When MoCl5 adsorbed on a full inhibitor layer of butanethiol (bound by BuSH + OH* → C4H9S* + H2O; 3.3 per nm²), less one molecule per cell, on amorphous HfO2 with 6.7 OH/nm² (1.19 nm² of surface per supercell) is calculated with r²SCAN+rVV10 (remark: not checked against measurements; includes a rearrangement of the surface; one patch of a glass that a learned potential made), the adsorption energy for molecular (undissociated) adsorption, negative if favorable is -1.68 eV.